| Compound | Symmetry | Case | Method | Remark | Energy relative to the ferromagnetically initialized configuration [meV per V atom] |
|---|---|---|---|---|---|
| Mg2VO4 | Fd-3m | no spin | r²SCAN | - | 451.0 |
| SbVS4 | P6_3/mmc | non-spin-polarized | vdW-DF-cx | doubtful: it includes the strain energy of another functional's geometry | 54.20 |
| rutile VO2 | - | non-spin-polarized | WC | doubtful: it includes the strain energy of another functional's geometry | 46.92 |
| VNbO4 | I-4m2 | ferromagnetic (110) planes stacked antiferromagnetically | PBE+rVV10L | doubtful: it includes the strain energy of another functional's geometry | 133.0 |
| VSeO4 | P2_1/c | non-spin-polarized | AM05+U | doubtful: it includes the strain energy of another functional's geometry | 579.7 |